Computed values

compound & space group & functional & mass density [g/cm^3] & mean distance to the closest neighbouring atom [angstrom] & cell length a [angstrom] & lattice parameter b [angstrom] & c [angstrom] & average bond length from Cu to its 2 closest atoms [angstrom] \\
\hline
Au$_{3}$Cu$_{3}$As$_{2}$ & Fmmm, no. 69 & r²SCAN & 7.404 & 2.334 & 9.067 & 9.426 & 9.777 & 2.268 \\